crystal; symmetry; case; functional; remark; result
Co₃CuAl₂; #99; neutral aluminum vacancy (next to 4 Al, 9 Co and 1 Cu), 24-atom supercell; PBEsol+DMFT; -; "highest long-lived on-site d-electron moment in the paramagnetic (PM) phase 0.698 μ_B; largest instantaneous d-shell moment m_inst 1.538 μ_B"
InAlO₃; #161; (112̄0) facet, 10.3 Å thick film; r2SCAN meta-GGA; -; ionization potential (IP) 6.83 eV
MgZnO₂; #51; (100) facet, 10.6 Å thick film; r2SCAN+D4; -; surface energy per unit area 1.12 J/m²
Hf₅Zn; #65; (010) facet, 19.4 Å thick film; r2SCAN+SOC; doubtful: it includes the strain energy of another functional's geometry; surface energy per unit area 2.13 J/m²
MgCd3Zn2O6; Cm; neutral H interstitial, 24-atom cell, from the pure elements; r2SCAN meta-GGA; -; E_f 0.34 eV
Sn₄PtS₉Se; #156; -; HISS; -; "calculated widest DOS gap near the Fermi level E_F 1.785 eV; calculated E_LUMO − E_HOMO 1.785 eV"
Sr₂PbB₃P₃O₁₅; #5; -; GGA-PBEsol; -; formation energy from the elements -2.59 eV per atom
CaAs₂; #11; (010) facet, 5.7 Å thick film; BLYP+D3(BJ); doubtful: it includes the strain energy of another functional's geometry; surface energy per unit area 1.24 J/m²